DFT results

| Compound | Method | Remark | Reaction energy E_rxn, non-interacting separate adsorbates [eV] |
|---|---|---|---|
| surface reaction CC(O)CHCO_ads → CHC(C)O_ads + CO_ads over Mo(111) | optB88-vdW//rev-vdW-DF2 | not checked against measurements | -0.04 |
| surface reaction CH2C(O)CHC(C)O_ads → CH2C(CH)O_ads + CCO_ads over Ru(0001) | r²SCAN+rVV10//rev-vdW-DF2 | not checked against measurements | 0.21 |